First-principles data

HSE run on In3Te [P4/mmm, No. 123] (remark: doubtful) finished: electronic density of states near the Fermi level (within about 0.2 eV) = 0.231 states/eV per atom
r2SCAN+rVV10 run on CaZn [Pm-3m, No. 221], (110) facet, 20.4 Å thin film finished: electronic density of states near the Fermi level (within about 0.2 eV) = 0.665 states/eV per atom
rMS-RPBEl run on W2Cr, (101) film, about 12 Å thick ({310} on the underlying cubic axes), with Mo for the outermost W finished: electronic density of states near the Fermi level (within about 0.2 eV) = 0.700 states/eV per atom
r²SCAN run on Zr5S2 [C2/c, No. 15], (001) facet, 6.4 Å thin film finished: electronic density of states near the Fermi level (within about 0.2 eV) = 0.741 states/eV per atom